Computed values

| crystal | space group | case | method | remark | result |
|---|---|---|---|---|---|
| NaZnP | P4/nmm | conduction-band electrons | r²SCAN + spin-orbit coupling | - | Seebeck coefficient at 900 K (doping 1e+18 per cm³) -547 μV/K; Seebeck coefficient at 900 K (doping 1e+19 per cm³) -354 μV/K; Seebeck coefficient at 900 K (doping 1e+20 per cm³) -167 μV/K |
| BaCaSiO4 | P21/m | - | r2SCAN meta-GGA | has imaginary modes; without LO-TO splitting | highest zone-center phonon frequency 943 cm⁻¹ |